Within G0W0@ωB97X-D3(BJ)//ωB97X-D3(BJ), gaseous Mo(iPrCp) (name: (isopropylcyclopentadienyl)molybdenum) (remark: not checked against measurements) is found to have an ionisation energy of occupied level 25, counted from the highest, degenerate levels grouped of 24.9 eV and an ionisation energy of occupied level 26, counted from the highest, degenerate levels grouped of 26.5 eV.
Within G0W0@ωB97X-D3(BJ)//ωB97X-D3(BJ), gaseous TaCl5(thf) (name: pentachloro(tetrahydrofuran)tantalum) (remark: not checked against measurements) is found to have an ionisation energy of occupied level 25, counted from the highest, degenerate levels grouped of 25.3 eV, an ionisation energy of occupied level 26, counted from the highest, degenerate levels grouped of 26.0 eV and an ionisation energy of occupied level 27, counted from the highest, degenerate levels grouped of 33.2 eV.
gaseous Ru(allyl)(cod) (name: (allyl)(1,5-cyclooctadiene)ruthenium) was studied in G0W0@ωB97X-D3(BJ)//ωB97X-D3(BJ) (remark: not checked against measurements), where its ionisation energy of occupied level 25, counted from the highest, degenerate levels grouped equals 21.2 eV, its ionisation energy of occupied level 26, counted from the highest, degenerate levels grouped equals 21.8 eV, its ionisation energy of occupied level 27, counted from the highest, degenerate levels grouped equals 24.1 eV, its ionisation energy of occupied level 28, counted from the highest, degenerate levels grouped equals 24.6 eV and its ionisation energy of occupied level 29, counted from the highest, degenerate levels grouped equals 25.7 eV.
Within G0W0@ωB97X-D3(BJ)//ωB97X-D3(BJ), gaseous MnCp(CO)(OH2) (name: aqua(carbonyl)(cyclopentadienyl)manganese) (remark: not checked against measurements; a ground state's spin is unsure) is found to have an ionisation energy of occupied level 25, counted from the highest, degenerate levels grouped of 33.1 eV and an ionisation energy of occupied level 26, counted from the highest, degenerate levels grouped of 33.7 eV.
gaseous IrF3Cl (name: chlorotrifluoroiridium) was studied in G0W0@ωB97X-D3(BJ)//ωB97X-D3(BJ) (remark: not checked against measurements), where its ionisation energy of occupied level 25, counted from the highest, degenerate levels grouped equals 37.1 eV.
Within G0W0@ωB97X-D3(BJ)//ωB97X-D3(BJ), gaseous BCl2(dmae) (name: dichloro(2-dimethylaminoethoxy)borane) (remark: not checked against measurements) is found to have an ionisation energy of occupied level 25, counted from the highest, degenerate levels grouped of 31.9 eV.
gaseous CuCp(OH) (name: (cyclopentadienyl)(hydroxo)copper) was studied in G0W0@ωB97X-D3(BJ)//ωB97X-D3(BJ) (remark: not checked against measurements), where its ionisation energy of occupied level 25, counted from the highest, degenerate levels grouped equals 28.8 eV.
Within G0W0@ωB97X-D3(BJ)//ωB97X-D3(BJ), gaseous Ni(dmamp) (name: (1-dimethylamino-2-methyl-2-propoxo)nickel) (remark: not checked against measurements) is found to have an ionisation energy of occupied level 25, counted from the highest, degenerate levels grouped of 14.4 eV, an ionisation energy of occupied level 26, counted from the highest, degenerate levels grouped of 14.8 eV, an ionisation energy of occupied level 27, counted from the highest, degenerate levels grouped of 16.1 eV, an ionisation energy of occupied level 28, counted from the highest, degenerate levels grouped of 16.6 eV, an ionisation energy of occupied level 29, counted from the highest, degenerate levels grouped of 16.9 eV and an ionisation energy of occupied level 30, counted from the highest, degenerate levels grouped of 17.6 eV.
gaseous PtCl2(tmeda) (name: dichloro(tetramethylethylenediamine)platinum) was studied in G0W0@ωB97X-D3(BJ)//ωB97X-D3(BJ) (remark: not checked against measurements), where its ionisation energy of occupied level 25, counted from the highest, degenerate levels grouped equals 23.7 eV, its ionisation energy of occupied level 26, counted from the highest, degenerate levels grouped equals 25.4 eV, its ionisation energy of occupied level 27, counted from the highest, degenerate levels grouped equals 29.7 eV and its ionisation energy of occupied level 28, counted from the highest, degenerate levels grouped equals 30.3 eV.